formula  functional  remark  result
junction between BaSnO3 and LaY0.5Sc0.5O3, (001) orientation, at the in-plane lattice constant of BaSnO3  a dielectric-dependent hybrid+SOC  this method failed a lab check: barrier for electrons  electron barrier from the first layer into the second layer 4.012 eV
junction between In0.6875Al0.0625Ga0.25As and InP, (001) orientation, at the in-plane lattice constant of InP  HSE06+SOC  -  electron barrier from the first layer into the second layer 0.321 eV; hole barrier from the first layer into the second layer 0.464 eV; computed band gap E_g of the first layer 0.600 eV; computed band gap E_g of the second layer 1.384 eV
junction between In0.1875Al0.375Ga0.4375P and GaAs, (001) orientation, at the in-plane lattice constant of GaAs  HSE06+SOC  -  electron barrier from the first layer into the second layer -0.086 eV; hole barrier from the first layer into the second layer -0.581 eV; computed band gap E_g of the first layer 1.971 eV; computed band gap E_g of the second layer 1.304 eV
junction between Hg0.0625Zn0.9375S0.375Te0.625 and Cd0.5625Mg0.4375S0.6875Te0.3125, (001) orientation, at the in-plane lattice constant of InP  HSE06+SOC  -  electron barrier from the first layer into the second layer -0.306 eV; hole barrier from the first layer into the second layer 0.434 eV; computed band gap E_g of the first layer 1.700 eV; computed band gap E_g of the second layer 1.828 eV
junction between Al0.5625In0.4375P and In0.25Ga0.75As0.6875P0.3125, (110) orientation, at the in-plane lattice constant of GaAs  HSE06+SOC  -  electron barrier from the first layer into the second layer -0.155 eV; hole barrier from the first layer into the second layer -0.719 eV; computed band gap E_g of the first layer 2.196 eV; computed band gap E_g of the second layer 1.323 eV
junction between Hg0.6875Cd0.3125S0.6875Se0.3125 and Mg0.3125Hg0.6875Se, (001) orientation, at the in-plane lattice constant of GaSb  HSE06+SOC  -  electron barrier from the first layer into the second layer 0.206 eV; hole barrier from the first layer into the second layer -0.013 eV; computed band gap E_g of the first layer 0.514 eV; computed band gap E_g of the second layer 0.707 eV
In0.3125Al0.6875P/AlAs on GaAs(001)  HSE06+SOC  -  electron barrier from the first layer into the second layer 0.135 eV; hole barrier from the first layer into the second layer -0.250 eV; computed band gap E_g of the first layer 2.087 eV; computed band gap E_g of the second layer 1.971 eV
junction between In0.25Al0.75As0.4375P0.5625 and GaAs, (001) orientation, at the in-plane lattice constant of GaAs  HSE06+SOC  -  electron barrier from the first layer into the second layer -0.070 eV; hole barrier from the first layer into the second layer -0.643 eV; computed band gap E_g of the first layer 2.017 eV; computed band gap E_g of the second layer 1.304 eV
junction between CdS0.0625Se0.8125Te0.125 and Hg0.5Cd0.1875Mg0.3125Se, (110) orientation, at the in-plane lattice constant of GaSb  HSE06+SOC  -  electron barrier from the first layer into the second layer -0.316 eV; hole barrier from the first layer into the second layer 0.126 eV; computed band gap E_g of the first layer 1.248 eV; computed band gap E_g of the second layer 1.058 eV
junction between Al0.6875In0.3125N and Ga0.125Al0.875N, (0001) orientation, at the in-plane lattice constant of GaN  HSE06+SOC  -  electron barrier from the first layer into the second layer 1.369 eV; computed band gap E_g of the first layer 2.908 eV; computed band gap E_g of the second layer 4.799 eV
junction between CdTe0.9375Se0.0625 and Cd0.6875Mg0.3125S0.1875Te0.8125, (110) orientation, at the in-plane lattice constant of CdTe  HSE06+SOC  -  electron barrier from the first layer into the second layer 0.035 eV; hole barrier from the first layer into the second layer 0.214 eV; computed band gap E_g of the first layer 1.187 eV; computed band gap E_g of the second layer 1.436 eV
junction between β-Ga1.25Al0.75O3 and β-Ga1.5Al0.5O3, (−201) orientation, at the in-plane lattice constant of β-Ga1.25Al0.75O3  a dielectric-dependent hybrid+SOC  -  electron barrier from the first layer into the second layer -0.247 eV; computed band gap E_g of the first layer 5.946 eV; computed band gap E_g of the second layer 5.610 eV
Cd0.625Mg0.375Se/ZnTe on ZnTe(001)  HSE06+SOC  -  electron barrier from the first layer into the second layer 0.987 eV; hole barrier from the first layer into the second layer -1.057 eV; computed band gap E_g of the first layer 2.059 eV; computed band gap E_g of the second layer 1.989 eV
junction between Al0.625In0.375P and Ga0.875Al0.125As, (001) orientation, at the in-plane lattice constant of GaAs  HSE06+SOC  -  electron barrier from the first layer into the second layer 0.034 eV; hole barrier from the first layer into the second layer -0.736 eV; computed band gap E_g of the first layer 2.141 eV; computed band gap E_g of the second layer 1.439 eV
junction between β-Ga1.75Al0.25O3 and β-Al0.5In0.25Ga1.25O3, (010) orientation, at the in-plane lattice constant of β-Ga1.75Al0.25O3  a dielectric-dependent hybrid+SOC  -  electron barrier from the first layer into the second layer -0.017 eV; computed band gap E_g of the first layer 5.310 eV; computed band gap E_g of the second layer 5.194 eV
junction between Ge0.25Si0.75 and Ge0.96875Si0.03125, (001) orientation, at the in-plane lattice constant of Ge0.25Si0.75  HSE06+SOC  -  electron barrier from the first layer into the second layer 0.331 eV; hole barrier from the first layer into the second layer -0.748 eV; computed band gap E_g of the first layer 1.020 eV; computed band gap E_g of the second layer 0.603 eV